| crystal | symmetry | system | theory | result |
|---|---|---|---|---|
| Ba2Mn(PO4)2 | P2_1/c, no. 14 | (001) surface plane, O termination above Ba and PO2 | r2SCAN+U | moment within spheres of topmost atoms (Mn) 4.06 μB |
| SrV2O5 | Pmmn, no. 59 | (010) surface plane, O termination above V, O and SrO | r2SCAN+U | moment within spheres of topmost atoms (V) 0.68 μB |
| Rb2Pt3US6 | Fmmm, no. 69 | (010) surface plane, half a layer of Rb termination above Rb | r²SCAN | moment within spheres of topmost atoms (U) 1.84 μB |
| MnRu6Si5 | Cmmm | (010) surface, ending in Ru2Si2 over MnRu2Si | r²SCAN | moment within spheres of topmost atoms (Mn) 3.17 μB |
| C15 LuFe2 | Fd-3m | (100) surface, ending in half a plane of Fe over Lu | r²SCAN | moment within spheres of topmost atoms (Fe) 2.85 μB; moment within spheres of topmost atoms (Lu) 0.31 μB |
| NiPd4Al | Cmmm, no. 65 | (010) surface plane, 2 Pd termination above NiAl | r²SCAN | moment within spheres of topmost atoms (Ni) 0.97 μB |
| GaCr4S8 | F-43m, no. 216 | (100) surface plane, 2 S termination above Cr2S2 | r²SCAN | moment within spheres of topmost atoms (Cr) 2.54 μB |
| LaCrTeO6 | P-31c | (10-12) surface, ending in 2 O over 2 O and CrTe | r2SCAN+U | moment within spheres of topmost atoms (Cr) 2.29 μB |
| Ti3Si | P4_2/n, no. 86 | (001) surface plane, Si (out of TiSi) termination above Ti (out of TiSi) and Ti | r²SCAN | moment within spheres of topmost atoms (Ti) 0.47 μB |
| hexagonal PuH3 | P6_3/mmc, no. 194 | (10-11) surface plane, H termination above 2 H | r²SCAN | moment within spheres of topmost atoms (Pu) 4.19 μB |
| Sr3Fe2O5 | Cmmm | (041) surface, ending in half a plane of O over SrO | r2SCAN+U | moment within spheres of topmost atoms (Fe) 3.21 μB |
| C18H10CuN4O4 | P-1, no. 2 | (01-1) surface plane, H (out of CuCONH) termination above CH, CH (out of C2H), C (out of C2H), N, C, CuCON (out of CuCONH) and C | r2SCAN+rVV10 | moment within spheres of topmost atoms (Cu) 0.61 μB |
| UPd2Ge2 | I4/mmm, no. 139 | (101) surface plane, half a layer of U termination above Pd | r²SCAN | moment within spheres of topmost atoms (U) 2.65 μB |
| MnCo2Ga3 | P4/mmm, no. 123 | (103) surface plane, MnCoGa2 termination above CoGa | r²SCAN | moment within spheres of topmost atoms (Co) 1.57 μB; moment within spheres of topmost atoms (Mn) 3.84 μB |
| LiPdGaF6 | P-31c | (10-10) surface, ending in half a plane of Pd2F4 over LiGaF4 | r²SCAN | moment within spheres of topmost atoms (Pd) 0.00 μB |
| MnCr2Se6 | C2/m, no. 12 | (20-1) surface plane, 3 Se termination above MnCr2 | r2SCAN+rVV10 | moment within spheres of topmost atoms (Cr) 2.69 μB; moment within spheres of topmost atoms (Mn) 3.23 μB |
| Bi2Cu5B4O14 | P-1, no. 2 | (111) surface plane, O termination above Bi | r²SCAN | moment within spheres of topmost atoms (Cu) 0.66 μB |
| BaCrF4 | I4/mcm, no. 140 | (100) surface plane, 2 F termination above BaCr | r2SCAN+U | moment within spheres of topmost atoms (Cr) 2.96 μB |
| Sr2La2MgRuO8 | P-1, no. 2 | (010) surface plane, half a layer of O termination above SrLa, O, O, MgRuO2, O, O, SrLa, 2 O, SrLa, O, O, MgRuO2, O, O, SrLa, 2 O and SrLa | r²SCAN | moment within spheres of topmost atoms (Ru) 1.45 μB |
| FeV2S4 | C2/m, no. 12 | (100) surface plane, half a layer of Fe termination above S | r²SCAN | moment within spheres of topmost atoms (Fe) 3.09 μB; moment within spheres of topmost atoms (V) 1.68 μB |
| MnCo3Ga2 | Cmmm | (001) surface, ending in half a plane of MnGa2 over 3 Co | r²SCAN | moment within spheres of topmost atoms (Mn) 3.76 μB |
| FeO | C2/m | (111) surface, ending in FeO over FeO | r2SCAN+U | moment within spheres of topmost atoms (Fe) 3.36 μB |
| BaMn2Bi2 | I4/mmm, no. 139 | (101) surface plane, Bi termination above Mn | r2SCAN+rVV10 | moment within spheres of topmost atoms (Mn) 4.28 μB |
| TiNbFe4 | F-43m | (100) surface, ending in half a plane of Ti over 2 Fe | r²SCAN | moment within spheres of topmost atoms (Ti) 1.22 μB; moment within spheres of topmost atoms (Fe) 2.85 μB; moment within spheres of topmost atoms (Nb) 0.81 μB |